Task: estimate the HSE12 result for TiPt2Al (P4/mmm) (same cell size and shape as TiCu2Al).
Answer: calculated E_gap 0.0 eV

Q: What does AM05 give for BaPbSn2O6 (Amm2)?
A: The calculated E_gap is 1.3 eV.

Q: What does HSE give for Ta2Ir (I4/mmm) ([001] axis strained uniaxially by +2%)?
A: The calculated E_gap is 0.0 eV.

Task: estimate the HSE06+D3(BJ) result for ordered Zr0.5Ti0.5SeTe (P3m1).
Answer: calculated E_gap 0.0 eV

Q: What does GW (G0W0@r2SCAN) give for Ba2LaRuO6 (R-3) ([0001] axis strained uniaxially by +2%)?
A: The calculated E_gap is 1.9 eV.

Q: What does HSE give for In3GaAl6As6Sb4 (C2) (+2% uniaxial strain along [100], other dimensions held)?
A: The calculated E_gap is 1.2 eV.

Task: estimate the MS2 result for a nanosheet of AgSbGa2S5 (in-plane εxx = εyy = +2%).
Answer: calculated E_gap 0.0 eV

Task: estimate the HSE06+D3(BJ) result for C8H8Fe2N8O4S2 (P-1) (at 0.5 GPa) (remark: doubtful: the cell isn't fully relaxed).
Answer: calculated E_gap 2.6 eV

Q: What does r²SCAN give for Ru3Ga2B2 (Cmmm) ([001] axis strained uniaxially by +1.2%)?
A: The calculated E_gap is 0.0 eV.

Q: What does HISS give for A15 Cr3Rh (Pm-3n) (-0.5% biaxial strain in the (001) plane)?
A: The calculated E_gap is 0.0 eV.
When unstrained Cr3Rh (A15, Pm-3n) is measured, the band gap is 0 eV (a metal, no gap).

Q: What does r²SCAN give for Sc3O (P6_322) ((0001)-plane biaxial strain: +0.5%)?
A: The calculated E_gap is 0.0 eV.

Task: estimate the r²SCAN result for Na2CoS2 (Ibam).
Answer: calculated E_gap 0.3 eV

Task: estimate the HSE result for Au4MnSe4 (I-42m) (same cell size and shape as Au4MnTe4).
Answer: calculated E_gap 0.0 eV

Q: What does HSE give for ε-Bi2O3 ([100] axis strained uniaxially by -1%)?
A: The calculated E_gap is 3.3 eV.
When Bi2O3 (phase not stated) is measured, the band gap is 2.8 eV (n-type).

Q: What does HSE give for Ba4BiO6 (R-3c)?
A: The calculated E_gap is 0.0 eV.

Q: What does GGA-PBEsol give for Fe5Ir4 (I4/mmm) (remark: not the ground state)?
A: The calculated E_gap is 0.0 eV.

Q: What does r2SCAN+D3(BJ) give for tetragonal CHN (I4mm) (at 4 GPa)?
A: The calculated E_gap is 6.1 eV.

Q: What does HSE06+D3 give for CH3GeNO (Pnma) (2 GPa)?
A: The calculated E_gap is 6.5 eV.

Q: What does HISS give for A15 Nb3Sn (Pm-3n) (+2.4% uniaxial strain along [001], other dimensions held)?
A: The calculated E_gap is 0.0 eV.
As measured, unstrained Nb3Sn (A15, Pm-3n) has a band gap of 0 eV (a metal, no gap).

Q: What does GGA-PBEsol give for SrLiAs (P6_3/mmc)?
A: The calculated E_gap is 1.1 eV.

Q: What does GGA-PBEsol give for KMg2BO3F2 (R32)?
A: The calculated E_gap is 4.4 eV.

Q: What does HSE give for BaSn2O3 (C2/c) (1 GPa)?
A: The calculated E_gap is 1.7 eV.

Q: What does HSE give for BaLuTe2F (P4/mmm)?
A: The calculated E_gap is 1.6 eV.

Q: What does HSE give for ordered Al0.5Ga0.5N (P3m1) ([11-20] axis strained uniaxially by -1.2%)?
A: The calculated E_gap is 3.8 eV.